DFT results

compound & symmetry & case & method & remark & result \\
\hline
hexagonal boron nitride & - & complex formed by a missing nitrogen atom and silicon incorporated on the boron sublattice, charge state -1, total spin S = 1/2, near-C2 symmetry, experimental lattice constants & DFT-HSE06 & - & total spin-up minus spin-down population of the B atoms 0.45 electrons; total spin-up minus spin-down population of the N atoms 0.18 electrons; total spin-up minus spin-down population of the Si atoms 0.38 electrons \\
zinc blende silicon carbide & - & complex formed by boron incorporated on the carbon sublattice and boron incorporated on the carbon sublattice, 3C phase, +1 charge state, spin-1/2 state, near-Cs symmetry & DFT-HSE06 & probably depends on the cell's size & total spin-up minus spin-down population of the B atoms 0.24 electrons; total spin-up minus spin-down population of the C atoms 0.63 electrons; total spin-up minus spin-down population of the Si atoms 0.13 electrons \\
C & Fd-3m & B on C's site next to Mg on C's site, charge 0, spin 1/2, about Cs symmetry & r2SCAN on HSE06 geometries & - & total spin-up minus spin-down population of the B atoms 0.00 electrons; total spin-up minus spin-down population of the C atoms 0.94 electrons; total spin-up minus spin-down population of the Mg atoms 0.06 electrons \\
zircon-type hafnium silicate & - & complex formed by titanium incorporated on the hafnium sublattice and boron incorporated on the silicon sublattice, net charge 0, electron spin 1/2, roughly Cs local symmetry & PBEsol on HSE06 geometries & a lower, rearranged state exists & total spin-up minus spin-down population of the B atoms 0.00 electrons; total spin-up minus spin-down population of the Hf atoms -0.01 electrons; total spin-up minus spin-down population of the O atoms 1.05 electrons; total spin-up minus spin-down population of the Si atoms 0.00 electrons; total spin-up minus spin-down population of the Ti atoms -0.04 electrons \\
diamond cubic Si & Fd-3m & B on Si's site next to Se on Si's site, charge 0, spin 1/2, about Cs symmetry & DD-PBE0 on HSE06 geometries & probably depends on the cell's size & total spin-up minus spin-down population of the B atoms 0.09 electrons; total spin-up minus spin-down population of the Se atoms 0.03 electrons; total spin-up minus spin-down population of the Si atoms 0.89 electrons \\
wurtzite gallium nitride & P6$_{3}$mc, no. 186 & complex formed by calcium incorporated on the gallium sublattice and boron incorporated on the gallium sublattice, net charge 0, electron spin 1/2, roughly Cs local symmetry & DFT-HSE06 & - & total spin-up minus spin-down population of the B atoms 0.00 electrons; total spin-up minus spin-down population of the Ca atoms 0.00 electrons; total spin-up minus spin-down population of the Ga atoms -0.01 electrons; total spin-up minus spin-down population of the N atoms 1.02 electrons \\